Simulation summary

MgNi2Sb (Fm-3m), (110) surface, 10.8 Å film
functional: LDA
remark: doubtful: it includes the strain energy of another functional's geometry
γ$_{surf}$: 1.01 J/m^2